compound & space group & system & functional & result \\
\hline
La2NiPtGe4 & Amm2 & 1/1 superlattice & optB86b-vdW & density of states within about 0.4 eV of the Fermi level 0.434 states/eV per atom \\
VMoB3 & C2/m & 2 + 2 superlattice & DFT-PBEsol & density of states within about 0.4 eV of the Fermi level 0.389 states/eV per atom \\
Ti6SnPb & F4132 & 2/2 superlattice & r²SCAN+rVV10 & density of states within about 0.4 eV of the Fermi level 1.303 states/eV per atom \\
cubic Laves phase HfCr2 & - & - & DFT-r2SCAN & density of states within about 0.4 eV of the Fermi level 0.634 states/eV per atom; shear modulus (Hill average) 71.58 GPa; Young's modulus (Hill average) 192.1 GPa; elastic constant C11 288.8 GPa; elastic constant C12 159.2 GPa; elastic constant C44 76.50 GPa \\